HSE predicts that Al2AuZr2(100) surface (P4/mbm, No. 127) (t_film = 13.1 Å) has a density of states N(E) averaged over approximately EF ± 0.2 eV of 0.325 states/eV per atom.
SOGGA predicts that Ag6La5Sr(100) surface (Cmmm, No. 65) (t_film = 8.0 Å) (remark: doubtful: it includes the strain energy of another functional's geometry) has a surface energy σ of 0.87 J/m2.
HSE predicts that ordered Cu2NiSi0.5Ge0.5O5 (Cm, No. 8) has a calculated bandgap energy of 2.94 eV.
HSE predicts that Ga3Pd4Ca2Sb (P-4m2, No. 115) has a density of states N(E) averaged over approximately EF ± 0.4 eV of 0.361 states/eV per atom.
r²SCAN gives an Ir atom occupying a Co lattice site (Ir(Co)) in CoTi4 (I4/m, No. 87) (1 of 5 replaced) a density of states N(E) averaged over approximately EF ± 0.4 eV of 1.197 states/eV per atom.
rVV10 gives ordered Hf0.8Zr0.2Se1.2Te0.8 (P3m1, No. 156) a density of states N(E) averaged over approximately EF ± 0.4 eV of 0.251 states/eV per atom.
HSE gives VAgLi2S3Se (Cm, No. 8) (remark: doubtful) an effective mass of electrons of 2.10 mₑ.
r²SCAN gives a neutral vacant Si site (Vac(Si)) (next to 8 Mo and 2 Ta) in Mo4TaSi3 (C2/c, No. 15) (cell size N_atoms = 32) an average outward breathing displacement of the defect's nearest neighbours of -0.035 Å and a largest displacement of a host atom of 0.138 Å.
optB86b-vdW gives Lu3Li3Se5S (Cm, No. 8) (remark: doubtful: it includes the strain energy of another functional's geometry) an E_f of -1.75 eV/atom.
mBEEF gives CaNb2Ru3 (P4/mmm) a calculated bandgap energy of 0.00 eV.
MS-PBEl predicts that the (101) surface of Pt4AgZn5 (P4/mmm) (8.4 Å film) has a density of states N(E) averaged over approximately EF ± 0.2 eV of 0.327 states/eV per atom.
GGA-PBEsol predicts that an Au atom occupying a Co lattice site (Au(Co)) in B2 FeCo (Pm-3m, No. 221) (1 of 16 replaced) has an energy of substitution of 1.31 eV.
HSE predicts that a neutral Sc antisite on the Ir site (Sc(Ir)) (site 1 of 3) in PtIr5Sc6 (Cmmm, No. 65) (cell size N_atoms = 36) has a density of states N(E) averaged over approximately EF ± 0.4 eV of 0.292 states/eV per atom.
r2SCAN+D3(BJ) gives a two-dimensional structure of TaHfSe2Te2 (Cm, No. 8) (3L) a calculated bandgap energy of 0.00 eV.
r²SCAN predicts that a neutral Ag interstitial in Au12Ag3Cu (P4/mmm) (32-atom cell) has a largest displacement of a host atom of 1.514 Å.
HSE predicts that ordered CrTa0.5Nb0.5C2 (R-3m, No. 166) (remark: doubtful: it includes the strain energy of another functional's geometry) has an E_f of -0.26 eV/atom.